Simulation summary

Bi2PrLi3 (space group P-3m1); PBEsol+SOC; magnetic moment: 0.3 μB per atom